Computed values

Task: estimate the hybrid DFT (HSE06) result for the (100) face of tetragonal Heusler FeRh2Sn (d_slab = 6.1 Å).
Answer: net magnetic moment 1.04 μB/atom